DFT results

With r2SCAN+rVV10, we obtain for Ag5SbS4(010)/cubic C(111) a shortest distance across of 1.83 Å. Calculations on Pm-3m NdHg(110) on P213 FeSi(110) with r2SCAN+rVV10 with HSE06 band edges (remark: this method failed a lab check: a barrier's change between two metals on one substrate; 4f levels left out) yield an electron barrier of 0.797 eV and a hole barrier of 0.659 eV.